First-principles data

1. CdNiCl4 in C2/m, No. 12: rVV10 volume 22.4 Å³/atom